Calculated properties

According to r²SCAN, CsRbNiI5 in Imm2 has a V/N of 45 Å³ per atom.
According to HSE06+D3, C18H16Cl2N4O2Te2 in P-1 has a V/N of 12 Å³ per atom.
At the MEAM (force field) level, L10 CoNi in P4/mmm (started as P4/mmm) shows a V/N of 11 Å³ per atom.
At the r²SCAN level, MnNi5Cu6 in Immm (at 3 GPa) shows a V/N of 11 Å³ per atom.
At the PET-OMat-S (machine-learned potential) level, ZrIrCo4 in F-43m (+1% uniaxial strain along [001]) shows a V/N of 13 Å³ per atom.
At the r²SCAN level, Ag2CuAu9 in C2/m shows a V/N of 17 Å³ per atom.
According to GGA-PBEsol, FeCoPd4Si10 in C2/m has a V/N of 13 Å³ per atom.
At the vdW-DF2 level, MgIrSn2 in Cmcm shows a V/N of 23 Å³ per atom.